With DFT (PBEsol), we obtain for the band of the O-H stretch of weakly hydrogen-bonded OH bonded to Si (the higher in wavenumber of 2 such; one mode per cell) at the reacting site before the step O-SiMe3* + Sn(NMe2)4 → O-Sn(NMe2)3* + SiMe3(NMe2) (earlier: SiMe3(NMe2) binds at O-H and loses NMe2 as HNMe2) on Q³ α-cristobalite SiO2(101) surface (4.9 SiOH nm⁻²) (1.6 nm² cell) (remark: not checked against measurements; rough, from few k-points) an infrared intensity (per cell, summed over both in-plane directions) of 410 km/mol.